Simulation summary

[self-consistent phonons (a learned potential corrected by r2SCAN+rVV10, on DFT's structure as the potential relaxed it when warm)] orthorhombic magnesium cadmium sulfide Mg2CdS3 [Cmc2_1], temperature: 300: lowest static phonon frequency in the supercell at 300 K (SCPH, r2SCAN-corrected potential) = 44 cm-1, lowest static phonon frequency among unit-cell-doubling modes at 300 K from SCPH using an r²SCAN-corrected interatomic potential = 45 cm-1, static frequency of the lowest Γ-point optical phonon at 300 K from SCPH with an r2SCAN-corrected potential = 57 cm-1, σ^A (300 K, SCPH, r²SCAN+rVV10-corrected ML potential) = 0.237, mean atomic volume at 300 K by SCPH with an r²SCAN-corrected machine-learned force field = 23.45 Å3/atom, vibrational free energy F_vib at T = 300 K (SCPH, r²SCAN-corrected ML potential) = -2.6 meV/atom
[self-consistent phonons (a learned potential corrected by r2SCAN, on DFT's structure as the potential relaxed it when warm)] Zr3AlC2 MAX phase [P6_3/mmc], temperature: 300: lowest static phonon frequency in the supercell at 300 K (SCPH, r2SCAN-corrected potential) = 34 cm-1, lowest static phonon frequency among unit-cell-doubling modes at 300 K from SCPH using an r²SCAN-corrected interatomic potential = 34 cm-1, static frequency of the lowest Γ-point optical phonon at 300 K from SCPH with an r2SCAN-corrected potential = 53 cm-1, degree of anharmonicity at 300 K with zero-point vibrations included (SCPH, ML potential corrected to r2SCAN) = 0.15, mean atomic volume at 300 K by SCPH with an r²SCAN-corrected machine-learned force field = 16.13 Å3/atom, vibrational free energy F_vib at T = 300 K (SCPH, r²SCAN-corrected ML potential) = 28.5 meV/atom